First-principles data

Calculations on La2Pd4In3Si [P-4m2] with SevenNet-0 (machine-learned potential) yield a lowest Γ-point phonon frequency excluding acoustic modes (imaginary reported as negative) of -31.30 cm⁻¹.
Calculations on AlAsO4 [C2] with DD-r2SCANH yield a calculated energy band gap of 5.74 eV.
With r2SCAN, we obtain for intermetallic Sr2PtCd3Ga4 [P-4m2] a volume per atom of 22.7 A^3/atom.
Calculations on C2Cl16Si6 [P-1] (at 4.5 GPa) with r2SCAN+rVV10 yield a volume per atom of 20.3 A^3/atom.
With r2SCAN, we obtain for orthorhombic AgCNS [Pnnm] (+2% uniaxial strain along [001], other dimensions held) an electron effective mass m* of 0.75 m_e.
With HSE06+D3, we obtain for Sn6H16O4P2 [P-1] (-0.75% isotropic strain within the (100) plane) an electron effective mass m* of 0.56 m_e.
Calculations on NaLuTe2 (sodium lutetium telluride) [R-3m] with r2SCAN0 yield a calculated min. direct gap of 4.184 eV.
With PET-OMat-S (machine-learned potential), we obtain for LaTlSeTe [P-6m2] (remark: without LO-TO splitting) a highest Γ-point phonon frequency of 167 cm⁻¹.